Simulation summary

## ordered Mg0.25Cd0.125Hg0.625Se0.25Te0.75 (P1)
r2SCAN meta-GGA results
energy of mixing from MgCd3SeTe3 and MgHg3SeTe3 in the Cm structure: -1.360 meV/atom